{"formula": "Al2AsSb", "sg": "P-4m2", "case": "-0.75% biaxial strain in the (001) plane", "xc": "DFT-HSE06", "calculated lowest direct bandgap [eV]": 1.328}